PBEsol on r²SCAN geometries predicts that an extra Ga atom in amorphous Ni50Ta50 (relaxed from the largest voids, mean over sites) (remark: the same calculation in r2SCAN missed its lab check; a learned potential made the glass; some hops end in hardly any well; single hops understate the barrier to diffusion) has a minimum migration energy for one hop of 1.32 eV.
DFT-r2SCAN predicts that Pd_i in amorphous W2C (relaxed from the largest voids, site-averaged) (remark: this method missed its lab check; a learned potential made the glass; the glass settled further at some sites; single hops understate the barrier to diffusion) has a minimum migration energy for one hop of 2.03 eV.
RPBE on r²SCAN geometries predicts that Na_i in amorphous WSi2 (relaxed from the largest voids, site-averaged) (remark: the same calculation in r2SCAN missed its lab check; a learned potential made the glass; some hops end in hardly any well; other atoms move most in some hops; single hops understate the barrier to diffusion) has a minimum migration energy for one hop of 1.78 eV and a solution energy at the easiest hop's saddle against bulk Na of 2.79 eV.
PBEsol on r²SCAN geometries predicts that K_i in amorphous Ti35Al15N50 (relaxed from the largest voids, site-averaged) (remark: the same calculation in r2SCAN missed its lab check; a learned potential made the glass; single hops understate the barrier to diffusion) has a minimum migration energy for one hop of 1.96 eV and a solution energy at the easiest hop's saddle against bulk K of 3.86 eV.
DFT-r2SCAN predicts that vanadium interstitial in amorphous Pd80Si20 (relaxed from the largest voids, site-averaged) (remark: this method missed its lab check; a learned potential made the glass; single hops understate the barrier to diffusion) has a minimum migration energy for one hop of 0.91 eV.
PBEsol on r²SCAN geometries gives K_i in amorphous Ta50Si20N30 (relaxed from the largest voids, site-averaged) (remark: the same calculation in r2SCAN missed its lab check; a learned potential made the glass; other atoms move most in some hops; single hops understate the barrier to diffusion) a minimum migration energy for one hop of 1.94 eV and a solution energy at the easiest hop's saddle against bulk K of 5.12 eV.
PBEsol on r²SCAN geometries predicts that Nb_i in amorphous Hf41Si11N48 (relaxed from the largest voids, site-averaged) (remark: the same calculation in r2SCAN missed its lab check; a learned potential made the glass; single hops understate the barrier to diffusion) has a minimum migration energy for one hop of 1.60 eV and a solution energy at the easiest hop's saddle against bulk Nb of 1.89 eV.
PBEsol on r²SCAN geometries predicts that Si_i in amorphous Pd80Si20 (relaxed from the largest voids, site-averaged) (remark: the same calculation in r2SCAN missed its lab check; a learned potential made the glass; some hops end in hardly any well; single hops understate the barrier to diffusion) has a minimum migration energy for one hop of 0.50 eV.
DFT-r2SCAN predicts that Y_i in amorphous Ni50Zr50 (relaxed from the largest voids, site-averaged) (remark: this method missed its lab check; a learned potential made the glass; single hops understate the barrier to diffusion) has a minimum migration energy for one hop of 1.39 eV.
DFT-r2SCAN gives Li_i in amorphous Ru37Ta37N26 (relaxed from the largest voids, site-averaged) (remark: this method missed its lab check; a learned potential made the glass; single hops understate the barrier to diffusion) a minimum migration energy for one hop of 0.91 eV and a solution energy at the easiest hop's saddle against bulk Li of 0.68 eV.
DFT-r2SCAN predicts that Y_i in amorphous Mo2C (relaxed from the largest voids, site-averaged) (remark: this method missed its lab check; a learned potential made the glass; single hops understate the barrier to diffusion) has a minimum migration energy for one hop of 4.49 eV and a solution energy at the easiest hop's saddle against bulk Y of 5.33 eV.
PBEsol on r²SCAN geometries predicts that Hf_i in amorphous Ta50N32O18 (relaxed from the largest voids, site-averaged) (remark: the same calculation in r2SCAN missed its lab check; a learned potential made the glass; some hops don't start from their lowest state; single hops understate the barrier to diffusion) has a minimum migration energy for one hop of 1.12 eV and a solution energy at the easiest hop's saddle against bulk Hf of -0.35 eV.
PBEsol on r²SCAN geometries gives vanadium interstitial in amorphous Ti35Al15N50 (relaxed from the largest voids, site-averaged) (remark: the same calculation in r2SCAN missed its lab check; a learned potential made the glass; a lower path may be missing; other atoms move most in some hops; single hops understate the barrier to diffusion) a minimum migration energy for one hop of 1.67 eV and a solution energy at the easiest hop's saddle against bulk V of 1.59 eV.
PBEsol on r²SCAN geometries predicts that an extra B atom in amorphous TiSi (relaxed from the largest voids, mean over sites) (remark: the same calculation in r2SCAN missed its lab check; a learned potential made the glass; the glass settled further at some sites; single hops understate the barrier to diffusion) has a minimum migration energy for one hop of 0.81 eV and a solution energy at the easiest hop's saddle against bulk B of 0.76 eV.
RPBE on r²SCAN geometries gives K_i in amorphous Cu50Zr50 (relaxed from the largest voids, site-averaged) (remark: the same calculation in r2SCAN missed its lab check; a learned potential made the glass; single hops understate the barrier to diffusion) a minimum migration energy for one hop of 0.83 eV.
RPBE on r²SCAN geometries gives Ge_i in amorphous Mo2C (relaxed from the largest voids, site-averaged) (remark: the same calculation in r2SCAN missed its lab check; a learned potential made the glass; some hops end in hardly any well; some hops don't start from their lowest state; single hops understate the barrier to diffusion) a minimum migration energy for one hop of 1.77 eV and a solution energy at the easiest hop's saddle against bulk Ge of 2.98 eV.
RPBE on r²SCAN geometries predicts that Li_i in amorphous Ru70Ta30 (relaxed from the largest voids, site-averaged) (remark: the same calculation in r2SCAN missed its lab check; a learned potential made the glass; single hops understate the barrier to diffusion) has a minimum migration energy for one hop of 1.14 eV.
RPBE on r²SCAN geometries gives Ta_i in amorphous Pd80Si20 (relaxed from the largest voids, site-averaged) (remark: the same calculation in r2SCAN missed its lab check; a learned potential made the glass; other atoms move most in some hops; single hops understate the barrier to diffusion) a minimum migration energy for one hop of 0.87 eV.